Computed values

compound	symmetry	case	theory	remark	result
RhKCs₂Cl₆	Fm-3m	neutral Cl vacancy (V_Cl), simulation box of 40 atoms	r2SCAN+D3(BJ)	-	total spin moment per cell 1 μ_B; highest spin moment of any atom 0.723 μ_B
zinc-blende BePo	-	neutral H at an interstitial site (Hᵢ), simulation box of 32 atoms	r2SCAN+D3(BJ)-ATM	-	total spin moment per cell 1 μ_B; highest spin moment of any atom 0.576 μ_B
CaMnCl6	-	neutral Ca vacancy in a sheet, 32-atom cell	WC	-	total spin moment per cell 14 μ_B; highest spin moment of any atom 2.781 μ_B
SnMnS₄	-	neutral Sn vacancy (V_Sn) in a sheet, simulation box of 36 atoms	r2SCAN	-	total spin moment per cell 18 μ_B; highest spin moment of any atom 3.244 μ_B
TlCaTeI	R3m	neutral I interstitial (Iᵢ), simulation box of 28 atoms	LDA	doubtful	total spin moment per cell 0.176 μ_B; highest spin moment of any atom 0.031 μ_B
BaTiO3	C2221	H substituting for O (site 5 of 5), 1 in 18	PBEsol	doubtful: the moment doesn't fit the electron count, so bands are partly filled on this k-mesh	total spin moment per cell 0.564 μ_B; highest spin moment of any atom 0.213 μ_B
fergusonite NbYO₄	C2/c	substitutional Rh on the Nb site (Rh_Nb), 1 out of 4	AM05	-	total spin moment per cell 2 μ_B; highest spin moment of any atom 0.957 μ_B
GaInN₂	P-4m2	neutral N vacancy (V_N) (next to 4 Ga), simulation box of 32 atoms	r2SCAN	doubtful	total spin moment per cell 0.125 μ_B; highest spin moment of any atom 0.005 μ_B
Ga₂Te₃	I4₁md	substitutional As on the Te site (As_Te) (2-fold site), 1 out of 18	PBEsol	doubtful: the moment doesn't fit the electron count, so bands are partly filled on this k-mesh	total spin moment per cell 0.692 μ_B; highest spin moment of any atom 0.265 μ_B
orthorhombic MgSiN₂	Pna2₁	substitutional Ge on the N site (Ge_N) (site 2 of 2), 1 out of 16	vdW-DF-cx	-	total spin moment per cell 1 μ_B; highest spin moment of any atom 0.479 μ_B
P2S7	P-1	neutral P vacancy (site 1 of 2), 36-atom cell	r2SCAN+D3(BJ)	-	total spin moment per cell 1 μ_B; highest spin moment of any atom 0.312 μ_B
OsKOBr₄	-	substitutional Sr on the K site (Sr_K) in a sheet, 1 out of 4	HSE06	doubtful: the cells may be in different spin or electronic states, so their differences needn't come from the stated change	total spin moment per cell 0.000 μ_B
TiCoPtAl	R3m	Ni substituting for Pt, 1 in 8	PBEsol	-	total spin moment per cell 0.006 μ_B; highest spin moment of any atom 1.253 μ_B
scheelite-type ZrSiO₄	-	substitutional Re on the Zr site (Re_Zr), 1 out of 8	mTASK	-	total spin moment per cell 0.992 μ_B; highest spin moment of any atom 0.896 μ_B
BiK₃As₆Se₁₂	P-3	neutral H at an interstitial site (Hᵢ), simulation box of 44 atoms	PBEsol	doubtful: the moment doesn't fit the electron count, so bands are partly filled on this k-mesh	total spin moment per cell 0.510 μ_B; highest spin moment of any atom 0.063 μ_B
PdGdKO₃	C2/m	neutral Gd vacancy (V_Gd), simulation box of 36 atoms	PBEsol	doubtful: the run may have ended in a false, metastable or unconverged electronic or spin state	total spin moment per cell 34.99 μ_B
Te4O9	R-3	Nb substituting for Te (6-fold site), 1 in 8	rVV10	doubtful	total spin moment per cell 0.452 μ_B; highest spin moment of any atom 0.030 μ_B
Cd₅S₃Te₂	Cm	substitutional Sb on the Te site (Sb_Te), 1 out of 6	LDA	doubtful	total spin moment per cell 0.000 μ_B; highest spin moment of any atom 0.000 μ_B
Ba2CuO2F	R-3m	Mg substituting for Cu, 1 in 7	PBEsol+U	-	total spin moment per cell 1 μ_B; highest spin moment of any atom 0.328 μ_B
monoclinic WMgO₄	-	substitutional Ag on the W site (Ag_W), 1 out of 4	PBEsol	-	total spin moment per cell 1 μ_B; highest spin moment of any atom 0.349 μ_B
Al₄CO₄	Cmc2₁	substitutional Co on the Al site (Co_Al) (site 3 of 3), 1 out of 16	r2SCAN	-	total spin moment per cell 4 μ_B; highest spin moment of any atom 2.737 μ_B
SeS₂	P1	substitutional Sb on the Se site (Sb_Se) (site 1 of 2), 1 out of 12	LDA	-	total spin moment per cell 1 μ_B; highest spin moment of any atom 0.249 μ_B
RhNiKCl₆	P312	neutral Ni interstitial (Niᵢ), simulation box of 27 atoms	WC	-	total spin moment per cell 6 μ_B; highest spin moment of any atom 1.370 μ_B
Cu3Au-type Pt₃Cr	-	substitutional Ta on the Cr site (Ta_Cr), 1 out of 8	r2SCAN-L	doubtful	total spin moment per cell 20.63 μ_B
AlIn₆As₂Sb₅	Cm	neutral In on the Sb site (In_Sb) (site 1 of 5), simulation box of 42 atoms	r2SCAN+D3(BJ)	doubtful: the moment doesn't fit the electron count, so bands are partly filled on this k-mesh	total spin moment per cell 0.756 μ_B; highest spin moment of any atom 0.084 μ_B
InAsS₄	I-4	substitutional Ru on the As site (Ru_As), 1 out of 5	MS0	-	total spin moment per cell 0.999 μ_B; highest spin moment of any atom 0.465 μ_B
lithium niobate-type ZnGeO₃	-	substitutional Ag on the Zn site (Ag_Zn), 1 out of 14	PBEsol	-	total spin moment per cell 1 μ_B; highest spin moment of any atom 0.416 μ_B
YSiTe₃	-	neutral Y vacancy (V_Y) in a sheet, simulation box of 40 atoms	PBEsol	doubtful: the moment doesn't fit the electron count, so bands are partly filled on this k-mesh	total spin moment per cell 2 μ_B; highest spin moment of any atom 0.142 μ_B
CaTi2O4-type Al₂MgO₄	-	substitutional Ru on the Al site (Ru_Al), 1 out of 12	BLYP	-	total spin moment per cell 1 μ_B; highest spin moment of any atom 0.741 μ_B
A-type Y2O3	P-3m1	Gd substituting for Y, 1 in 18	optB86b-vdW+U	-	total spin moment per cell 7 μ_B; highest spin moment of any atom 6.842 μ_B
nevskite (BiSe)	-	substitutional Cd on the Bi site (Cd_Bi) (site 2 of 3), 1 out of 18	LDA	doubtful	total spin moment per cell 0.305 μ_B; highest spin moment of any atom 0.039 μ_B
double perovskite TaAlSr₂O₆	-	substitutional Cd on the Ta site (Cd_Ta), 1 out of 4	AM05	doubtful: the moment doesn't fit the electron count, so bands are partly filled on this k-mesh	total spin moment per cell 2.782 μ_B; highest spin moment of any atom 0.266 μ_B